Computed values

MS0 run on Ti2As in Pnma, on the lattice of Ti2P finished: D(E) averaged from about 0.4 eV below to about 0.4 eV above E_F = 0.692 states/eV per atom
HSE06 run on Cs2SiS3 in C2/m, +3% uniaxial strain along [100] finished: average electron effective mass = 1.27 m0
B3PW91 run on La3LuSc2O9 in #156, (0001)-plane biaxial strain: -3% finished: calculated minimum direct energy gap = 4.931 eV
HSE06 run on IrNi6Ag in P4/mmm finished: total magnetic moment per atom = 0.81 μ_B/atom
r2SCAN run on CaMn2O5 in Pmmn finished: longest O bond length in the first coordination shell = 1.918 Å
r2SCAN run on Cu2Ag7 in #162 finished: D(E) averaged from about 0.2 eV below to about 0.2 eV above E_F = 0.232 states/eV per atom
PBEsol run on CuNiAl12 in R-3 finished: D(E) averaged from about 0.4 eV below to about 0.4 eV above E_F = 0.399 states/eV per atom
r2SCAN run on Cu4PbSiS4Se2 in #8, (001)-plane biaxial strain: -1.2% finished: longest S bond length in the first coordination shell = 2.357 Å, out-of-plane strain ε_⊥ for the (001) orientation = 1.014 %
r2SCAN run on Ag2CdSiS3Te in #8 finished: average electron effective mass = 0.19 m0
r2SCAN run on Zr4V2Ge5 in #72 finished: formation energy = -0.75 eV per atom
PBEsol run on HfNbLiCuSn4 in Pmm2, on the lattice of HfZrLiCuSn4 finished: R at 589 nm = 55.77 %, real refractive index (589 nm) = 3.536, absorption index k at 589 nm = 3.377, real refractive index (193 nm) = 0.948, absorption index k at 193 nm = 2.569
HSE06+D3 run on phenanthrene (C14H10), at a pressure of 2 GPa finished: calculated energy band gap = 3.49 eV
MACE-MPA-0 (machine-learned potential) run on RhCd3Cu4 in #139 finished: formation energy = 0.03 eV per atom
PET-OMat-S (machine-learned potential) run on CsRbMgFeH6 in #156 finished: G_H = 10.82 GPa, Young's modulus (Voigt–Reuss–Hill average) = 27.63 GPa, elastic stiffness coefficient c11 = 33.44 GPa, elastic stiffness coefficient c12 = 14.60 GPa, elastic stiffness coefficient c13 = -2.21 GPa, elastic stiffness coefficient c33 = 111.0 GPa
PBEsol run on Tl4CdHgTe4 in #10 finished: formation energy = -0.14 eV per atom
PBEsol run on ZnTe in #62, at a pressure of 0.5 GPa finished: reciprocal of the direction-averaged inverse hole effective mass = 0.253 m0; vs experiment: ZnTe (zinc blende, F-43m) at ambient pressure: hole mass = 0.6 m_e (single value)
WC run on filled skutterudite CaFe4Sb12 finished: total magnetic moment per atom = 0.12 μ_B/atom
r2SCAN run on Ti2Fe in #139, (110)-plane biaxial strain: +1.5% finished: out-of-plane strain ε_⊥ for the (110) orientation = -1.472 %
LAK run on CdSr2IrO5 in Immm finished: D(E) averaged from about 0.2 eV below to about 0.2 eV above E_F = 0.240 states/eV per atom
PBEsol+D3(BJ) run on ZnGa2S4 in #164 (remark: doubtful: it includes the strain energy of another functional's geometry) finished: formation energy = -0.71 eV per atom
r2SCAN run on Ca3Ag4In2 in C2/m, +2.4% uniaxial strain along [100] finished: longest Ca bond length in the first coordination shell = 3.865 Å, average transverse strain = -0.826 %
PBEsol run on Hf6SnBi2 in #189 finished: D(E) averaged from about 0.2 eV below to about 0.2 eV above E_F = 0.430 states/eV per atom
OFR2 run on Ta16Cu2Au2AlGa3 in #97, at a pressure of 4.5 GPa finished: D(E) averaged from about 0.4 eV below to about 0.4 eV above E_F = 0.652 states/eV per atom
HSE06 run on W3MoO12 in I4mm, +1.2% uniaxial strain along [100] finished: strong optical absorption onset E_onset at 10 μm⁻¹ = 2.611 eV, R at 589 nm = 18.36 %, real refractive index (589 nm) = 2.499, real refractive index (193 nm) = 2.096, absorption index k at 193 nm = 1.436